DFT results

formula  case  functional  mean lateral stress (at the highest normal stress, tension positive) [GPa]
a perfect crystal of bcc Mo  pulled normal to (114) at 0 K with the lateral lattice held and no shear, in its smallest cell, which allows no slip  r²SCAN  29.0